SrCaMnTiO$_6$ [Pc] by DFT-r2SCAN -> largest atomic moment 2.43 μB, magnetisation 0.00 T, lead of parallel spins over the best other order -21.5 meV per magnetic atom
Ga$_2$V$_3$S$_6$ [P$\bar{3}$] by r2SCAN+rVV10 -> bulk modulus 75 GPa
CuAu$_5$Se$_3$ [C2/m] by r2SCAN+rVV10 -> density 11.18 g/cm³, energy above competing phases 35 meV/atom, cohesive energy 3.52 eV/atom, states at Fermi level 0.12 per eV per atom
Sn$_3$SiO$_5$ [Pbcm] by r2SCAN+rVV10 -> volume 15.2 Å³/atom
Sr6Ge [P21/m] by DFT-r2SCAN -> volume 47.0 Å³/atom
ScGaTe$_2$Se [Pnma] by PET-MAD, harmonic, on a structure that the potential relaxed and DFT didn't -> lowest optical phonon at Γ (negative if imaginary) by a learned potential 27 cm⁻¹, highest phonon at Γ without the LO shift by a learned potential 258 cm⁻¹, lowest phonon among the waves that double the cell (negative if imaginary) by a learned potential 21 cm⁻¹, most imaginary phonon (negative, or 0 if there is none) by a learned potential 0 cm⁻¹, top of the phonon spectrum by a learned potential 267 cm⁻¹, mean phonon frequency by a learned potential 137 cm⁻¹
ZnNi$_2$ZrO$_5$ [Pc] by r2SCAN+U -> energy of formation -2.15 eV/atom
Fe9Ge [C2] by DFT-r2SCAN -> largest atomic moment 2.90 μB, magnetisation 2.33 T, size of the spin polarisation at Fermi level 35 %, lead of parallel spins over the best other order 105 meV per magnetic atom
CaPdAs [Pnma] by the RPA on formation and cohesion (on r2SCAN's orbitals) -> cohesive energy by the RPA 3.63 eV per atom
Al$_2$IrO$_5$ [C2/c] by DFT-r2SCAN -> volume 9.3 Å³/atom
FeIrPd2 [P4/mmm] by DFT-r2SCAN -> volume 14.1 Å³/atom
Rh2FeIn [Fm-3m], (221) surface by DFT-r2SCAN -> work function 4.32 eV
Fe$_2$AlSe$_4$ [P$\bar{3}$m1] by DFT-r2SCAN -> largest atomic moment 3.35 μB, magnetisation 0.00 T, size of the spin polarisation at Fermi level 0.00 %, lead of parallel spins over the best other order -289 meV per magnetic atom
Sr$_3$Mo$_2$Al$_3$ [Cmcm] by DFT-r2SCAN -> density 3.63 g/cm³, energy above competing phases 71 meV/atom, cohesive energy 3.60 eV/atom, states at Fermi level 0.50 per eV per atom
MgGe2Bi2 [R-3m] by r2SCAN+rVV10 -> net moment 0.00 μB/atom
spinel MgAl$_2$Se$_4$ by DFT-r2SCAN (remark: the crystal is unstable) -> energy to give off solid Se 1.62 eV per Se atom
Sc3Se5 [C2] by r2SCAN+rVV10 -> energy of formation -1.80 eV/atom
sodium hexafluoroniobate(V) [Fm$\bar{3}$m], (100) surface by DFT-r2SCAN -> surface energy 0.12 J/m2
Y$_2$Fe$_3$Ru (02$\bar{2}$1) [R$\bar{3}$m] by DFT-PBEsol -> work function 3.45 eV
ScIn$_3$S$_6$ [R32] by r2SCAN+rVV10 -> energy of formation -1.11 eV/atom
MnGeSi2N5 [Cm] by r2SCAN+rVV10 -> volume 9.8 Å³/atom
Sc$_3$TiMnP$_5$ [P3m1] by r2SCAN+rVV10 (remark: the magnetic order is undecided) -> net moment 0.00 μB/atom
GdIrO$_3$ [Cmcm] by DFT-r2SCAN -> computed least direct gap 1.49 eV
Ti$_2$Si$_2$O$_7$ [Fdd2] by r2SCAN+U -> energy of formation -3.11 eV/atom